r²SCAN gives Mg4SnGeSi2N8 in P1 a volume of 12 A^3/atom.